{"compound": "SnGeS2Se2", "space_group": "Cm", "system": "sheet, 2 layers", "method": "r2SCAN+D3(BJ)", "remark": "doubtful", "electron affinity χ [eV]": 5.4}
{"compound": "TiIrZn2", "space_group": "F-43m", "system": "(110) surface, 10.8 Å film", "method": "r2SCAN+SOC", "remark": "doubtful: the cell's symmetry or starting geometry may have kept it from a lower structure", "electronic DOS in a window of about ±0.2 eV centered on the Fermi energy [states/eV per atom]": 0.667}
{"compound": "ordered InP0.6As0.4(11-20)", "space_group": "#166", "system": "7.8 Å thick film", "method": "HSE06", "work function Φ [eV]": 4.9}
{"compound": "Cd1 Ga2 Hf1 O6(10-10)", "space_group": "#164", "system": "5.9 Å thick film", "method": "r2SCAN", "γ_surf [J/m2]": 0.7}
{"compound": "Al6 Mo1 Ti4 W1", "space_group": "#8", "method": "LAK", "electronic DOS in a window of about ±0.4 eV centered on the Fermi energy [states/eV per atom]": 0.643}
{"compound": "Ta3Zn2N", "space_group": "P4132", "method": "PBEsol", "remark": "without LO-TO splitting", "highest optical phonon frequency at Γ [cm^-1]": 654}
{"compound": "Ni1 Rh1 Sc1 Y1", "space_group": "#216", "method": "HSE06", "electronic DOS in a window of about ±0.4 eV centered on the Fermi energy [states/eV per atom]": 0.491}
{"compound": "Cu2Ge", "space_group": "P4/nmm", "method": "r2SCAN", "a [Å]": 3.697, "length of lattice vector c [Å]": 5.953}
{"compound": "Pb7SnS4Se4", "space_group": "P2/m", "system": "neutral Se vacancy, 32-atom cell, from the pure elements", "method": "revTPSS", "remark": "doubtful", "formation energy E_f [eV]": 2.2}
{"compound": "ordered Hf0.6Ti0.4Se2", "space_group": "#164", "system": "iodine substituting for selenium (site 3 of 5), on 1 of 30 sublattice sites", "method": "rVV10", "substitutional energy [eV]": 0.2}
{"compound": "L12 AuCu3", "space_group": "#221", "system": "platinum substituting for gold, on 1 of 8 sublattice sites", "method": "HISS", "electronic DOS in a window of about ±0.4 eV centered on the Fermi energy [states/eV per atom]": 0.197}
{"compound": "Pb6S2SeTe3", "space_group": "C2/m", "method": "PET-MAD-S 1.6 (machine-learned potential)", "ΔHf [eV atom⁻¹]": -0.6}
{"compound": "Bi1 Ca2 Pd2", "system": "thin film exposing the (100) face, approximately 8 Å thick, indexed in the ordered unit cell, with Ba on the outermost Ca sites", "method": "r2SCAN", "remark": "doubtful", "electronic DOS in a window of about ±0.2 eV centered on the Fermi energy [states/eV per atom]": 0.365}
{"compound": "Ca6 Ir3 Pd1 Sr4", "space_group": "#1", "method": "SOGGA11", "electronic DOS in a window of about ±0.4 eV centered on the Fermi energy [states/eV per atom]": 0.493}
{"compound": "V3P", "space_group": "I-4", "system": "(110) surface, 13.1 Å film", "method": "PBEsol", "γ_surf [J/m2]": 2.4}
{"compound": "Ag1 Ga1 Hg2 S2 Se2", "space_group": "#42", "method": "PET-OMat-S (machine-learned potential)", "isotropic aggregate VS [km s⁻¹]": 1.620, "ΘD (elastic) [K]": 182.2}
{"compound": "MgCoPd6", "space_group": "P4/mmm", "system": "Pt substituting for Pd (next to 4 Mg and 8 Pd), 1 in 24", "method": "PBEsol+DMFT", "highest long-lived on-site d-electron moment in the paramagnetic (PM) phase [Bohr magnetons]": 1.851, "largest instantaneous d-shell moment m_inst [Bohr magnetons]": 1.969}
{"compound": "Ag1 Cu1 Hf2(110)", "space_group": "#99", "system": "14.1 Å thick film", "method": "r2SCAN", "work function Φ [eV]": 4.3}
{"compound": "Ge1 Pt1 Sc1", "space_group": "#62", "system": "zinc substituting for platinum, on 1 of 8 sublattice sites", "method": "r2SCAN", "a [Å]": 6.643, "lattice constant b [Å]": 4.216, "length of lattice vector c [Å]": 7.437, "average nearest-neighbor distance at the 10-coordinate dopant site [Å]": 2.845, "per-atom volume change ΔV/V0 [%]": 0.004}
{"compound": "Co2 Si4 Zr3", "space_group": "#12", "method": "r2SCAN", "a [Å]": 9.953, "lattice constant b [Å]": 3.867, "length of lattice vector c [Å]": 7.506, "β angle of the conventional unit cell [°]": 108.2}
{"compound": "Ga1 Zn2", "space_group": "#139", "system": "indium substituting for gallium, on 1 of 9 sublattice sites", "method": "WC", "remark": "doubtful: it includes the strain energy of another functional's geometry", "substitutional energy [eV]": 0.5}
{"compound": "Al3 Ni13", "space_group": "#38", "system": "silicon substituting for aluminum (next to 2 Al and 10 Ni), on 1 of 6 sublattice sites", "method": "PBEsol", "electronic DOS in a window of about ±0.4 eV centered on the Fermi energy [states/eV per atom]": 1.456, "spin polarisation of the electronic states near the Fermi level [%]": -7.24, "largest atomic spin magnetic moment [Bohr magnetons]": 0.102}
{"compound": "Rh8 Ti1", "system": "thin film exposing the (110) face, thickness ≈ 11 Å, indexed as {100} in the underlying cubic cell, Pd substituted for the outermost Rh", "method": "BLYP", "electronic DOS in a window of about ±0.2 eV centered on the Fermi energy [states/eV per atom]": 1.092}
{"compound": "As1 Sb1 Te3", "space_group": "#12", "method": "HSE06+D3", "average layer spacing d_avg [Å]": 7.261}